Computed values

amorphous SiO2 with 4.1×10¹⁴ OH/cm², reaction [C10H22Si]H* + RuO4 → [C10H22Si]ORuO2(OH)* at a full inhibitor layer of (dimethylamino)dimethyl(octyl)silane (bound by SiMe2(nOct)(NMe2) + H* → SiC10H23* + C2H7N; 2.8 per nm²), less one molecule per cell,, in-plane cell area 1.45 nm² | HSE06-D3(BJ)//r2SCAN+rVV10 (remark: not checked against measurements; its electronic state is in doubt; one patch of a glass that a learned potential made; the reference layer relaxed to a lower form; the slab has a lower form) | apparent barrier (transition state vs. separated reactants): 0.48 eV | activation energy from the adsorbed state: 0.97 eV
product state of Ru(chd)(CO)3 → Ru(chd)(CO)2* + CO on amorphous HfO2 with 6.7 OH per nm², reaction Ru(chd)(CO)2* + H2 → Ru(chd)(CO)(H2)* + CO, 10 Pa gas pressure, 1.19 nm² cell | transition-state theory on rev-vdW-DF2//r2SCAN+rVV10 (remark: not checked against measurements; one patch of a glass that a learned potential made; with estimated vibrations) | log10 of the first-order rate constant for reaction of the adsorbed species, in s⁻¹, at 250 °C: -2.4
bare TiN(100), inhibitor layer of (dimethylamino)dimethyl(3,3,3-trifluoropropyl)silane (bound by SiMe2(C2H4CF3)(NMe2) → SiC7H15NF3* + ½ H2), 1.78 nm² cell | r2SCAN+rVV10 (remark: this method missed its lab check on layers' densities and losses; this layer may not form) | saturation coverage θ_sat (filled until no sites remain or further molecules gain over 0.5 eV less than the first): 1.7 molecules per nm²
clean W(110), reaction [C6H5N]H* + Hf(OiPr)4 → [C6H5N]Hf(OiPr)3* + iPrOH (Hf(OiPr)4 = tetraisopropoxohafnium) at a full inhibitor layer of aniline (bound by aniline → C6H6N* + ½ H2; 2.7 per nm²), in-plane cell area 1.48 nm² | rev-vdW-DF2//r2SCAN+rVV10 (remark: not checked against measurements) | reaction energy to the adsorbed products, relative to the separated reactants: -0.74 eV
bare Ru(0001), H2O adsorbed on a full inhibitor layer of chlorotrimethylsilane (bound by SiMe3Cl → SiC3H8Cl* + ½ H2; 2.5 per nm²), 1.57 nm² cell, gas at 10 Pa | transition-state theory on r2SCAN+rVV10 (remark: this method missed its lab check on layers' densities and losses; includes a rearrangement of the surface; some of the layer's molecules broke further as it was packed) | lg θeq for molecular adsorption at 250 °C, with no reactions considered: -6.8
clean Cu(111), bis(hexafluoroacetylacetonato)copper adsorbed on a full inhibitor layer of aniline (bound by aniline → C6H6N* + ½ H2; 5.4 per nm²), less one molecule per cell,, 10 Pa gas pressure, 1.48 nm² cell | transition-state theory on optB88-vdW//r2SCAN+rVV10 (remark: not checked against measurements; crowded by its periodic images; with estimated vibrations) | lg θeq for molecular adsorption at 250 °C, with no reactions considered: -2.7